Calculated properties

crystal	system	theory	remark	result
H2O(a) → OH(a) + H(a) on Ru(0001) precovered with 2.9 trimethylenemethane/nm²	1.02 nm² cell, tmm: trimethylenemethane	harmonic transition-state theory on rev-vdW-DF2	this method missed its lab check on clean surfaces' barriers	decadic logarithm of the forward rate coefficient in s⁻¹ at 200 °C 5.7; decadic logarithm of the forward rate coefficient in s⁻¹ at 300 °C 6.4; decadic logarithm of the forward rate coefficient in s⁻¹ at 400 °C 6.9; log10 of the site-normalized backward rate constant in s⁻¹ at unit coverages, 300 °C 4.2; log10 of the reactive uptake coefficient at 300 °C, excluding site blocking by the layer -5.5
reaction Ir(MeCp)(cod)* → Ir(cyclo[CCH2CH2CHCHCH2CH2CH])(MeCp)* + H* on Ir(111) precovered with 3.7 N per nm²	1.61 nm² cell, cod: 1,5-cyclooctadiene	harmonic transition-state theory on rev-vdW-DF2	this method missed its lab check on clean surfaces' barriers	decadic logarithm of the forward rate coefficient in s⁻¹ at 200 °C 7.9; decadic logarithm of the forward rate coefficient in s⁻¹ at 300 °C 8.8; decadic logarithm of the forward rate coefficient in s⁻¹ at 400 °C 9.5